First-principles data

formula, space group, case, theory, remark, conduction band minimum below the vacuum level [eV], experiment
Al2PN, -, sheet, RPBE, -, 3.6, -
orthorhombic silver indium disulfide(010), -, thickness t = 16.3 Å, r²SCAN, -, 4.7, -
rutile titanium(IV) oxide(001), "P4₂/mnm, #136", thickness t = 7.4 Å, GGA-PBEsol, -, 4.2, "TiO2 (rutile, P42/mnm): electron affinity = 4 eV"
orthorhombic ordered In₀.₅Al₀.₅N(100), "Pna2₁, #33", thickness t = 11.5 Å, HSE06@PBE, -, 4.1, -
tetragonal yttrium oxide iodide, "P4/nmm, #129", "two-dimensional crystal, 1 monolayer", PBE0@PBE, -, 1.9, -
ordered GaSe₀.₆₂₅Te₀.₂₅S₀.₁₂₅, -, two-dimensional crystal, r²SCAN, -, 3.7, -
β-Ge3N4, P63/m, "(0001) surface, 6.2 Å film", GGA-PBEsol, -, 5.2, -
trigonal CaGaGeH(11-20), "P3m1, #156", thickness t = 10.4 Å, optB86b-vdW, -, 3.8, -
cuprite (red copper oxide), -, "(111) face, thickness t = 4.9 Å", LDA+U, -, 4.8, Cu2O (Pn-3m): electron affinity = 3.1 eV (approximate value)
rhombohedral CdPbSSe(11-20), "R3m, #160", thickness t = 8.2 Å, GGA-PBE, -, 3.5, -
orthorhombic SnPb₂S₃(100), "Immm, #71", thickness t = 8.3 Å, r²SCAN, -, 3.3, -
rhombohedral ZrSiC₂(11-20), "R3m, #160", thickness t = 9.9 Å, GGA-PBEsol, -, 2.6, -
rhombohedral ordered In₀.₈Ga₀.₂As(11-20), "R3m, #160", thickness t = 4.2 Å, GGA-PBEsol, -, 3.7, -
Bi2Se2Te, -, "neutral Se-on-Te antisite in a sheet, 35-atom cell", HSE, -, 4.9, -
WSeTe, -, "P-on-Se substitution in a sheet, 1 out of 12", r²SCAN, doubtful, 5.0, -
beta-Ga2Se3, Cc, "(010) surface, 11.7 Å film", PBE0@PBE, -, 3.4, -